Simulation summary

## tetragonal Au4 Ru1 Sc5 in P4/mmm
PBEsol results
electronic density of states near the Fermi level (within about 0.4 eV): 0.720 states/eV per atom
Hill shear modulus: 40.69 GPa
polycrystalline Young's modulus (Hill): 110.0 GPa
second-order elastic constant C11: 170.3 GPa
second-order elastic constant C12: 95.27 GPa
second-order elastic constant C13: 107.8 GPa

## orthorhombic B2 Fe2 Nb1 Ta1 in Amm2, Cu on the Fe site (next to 1 B, 4 Fe, 1 Nb and 4 Ta), 1/10 substitution
r2SCAN results
electronic density of states near the Fermi level (within about 0.4 eV): 0.349 states/eV per atom
spin polarization ratio near the Fermi energy: -19.54 %
total magnetic moment per cell: 19.2 μB
maximum local spin moment: 2.635 μB

## trigonal Al3 Pt2 Y1 in P-3m1
r2SCAN+D3(BJ) results
remark: doubtful
electronic density of states near the Fermi level (within about 0.4 eV): 0.354 states/eV per atom

## orthorhombic Hf2 Mo1 Zn2 in Cmmm
r2SCAN results
electronic density of states near the Fermi level (within about 0.4 eV): 0.700 states/eV per atom

## tetragonal Ge2 Ru2 Yb1 in I4/mmm, Ag on the Ru site, 1/10 substitution
MGGAC results
electronic density of states near the Fermi level (within about 0.4 eV): 0.474 states/eV per atom

## W2C in P-31m
MS0 results
electronic density of states near the Fermi level (within about 0.4 eV): 0.535 states/eV per atom

## tetragonal Au1 Co1 N1 Ni2 in P4/mmm, Zn on the Co site, 1/6 substitution
r2SCAN results
electronic density of states near the Fermi level (within about 0.4 eV): 0.669 states/eV per atom
spin polarization ratio near the Fermi energy: -43.48 %
total magnetic moment per cell: 11.1 μB
maximum local spin moment: 1.796 μB

## tetragonal Au1 Pd14 Zr1 in P4/mmm, neutral Pd vacancy (site 1 of 5), 32 atoms per supercell
r2SCAN+SOC results
electronic density of states near the Fermi level (within about 0.4 eV): 1.091 states/eV per atom

## tetragonal In1 Ni5 Te1 in P4/mmm, neutral In vacancy, 28 atoms per supercell
PBEsol results
electronic density of states near the Fermi level (within about 0.4 eV): 0.778 states/eV per atom

## cubic Al1 Ir1 Mg1 Rh1 in F-43m, neutral antisite Al on the Ir sublattice, 32 atoms per supercell
r2SCAN results
electronic density of states near the Fermi level (within about 0.4 eV): 0.213 states/eV per atom

## L12 Pt3Ag in Pm-3m
AM05+SOC results
electronic density of states near the Fermi level (within about 0.4 eV): 0.944 states/eV per atom

## Sn4S3Se2Te3 in P3m1, neutral Sn vacancy (site 2 of 4), 36-atom cell
GAM results
electronic density of states near the Fermi level (within about 0.4 eV): 0.193 states/eV per atom

## C54 TiSi2, Rh on the Ti site, with 6.25% rhodium
PBEsol results
electronic density of states near the Fermi level (within about 0.4 eV): 0.341 states/eV per atom

## orthorhombic B4 Fe1 O7 in Cmcm, Mn on the Fe site, 1/4 substitution
PBEsol results
electronic density of states near the Fermi level (within about 0.4 eV): 0.190 states/eV per atom
spin polarization ratio near the Fermi energy: -99.76 %
total magnetic moment per cell: 17 μB
maximum local spin moment: 4.228 μB

## CeNi9Si2 in I41/amd, Pt substituting for Ni (12-fold site), 1 in 18
rMS-RPBEl results
electronic density of states near the Fermi level (within about 0.4 eV): 1.188 states/eV per atom

## hexagonal Ge3 Hf3 Ti2 in P63/mcm, neutral Ti vacancy, 32 atoms per supercell
PBEsol results
electronic density of states near the Fermi level (within about 0.4 eV): 0.595 states/eV per atom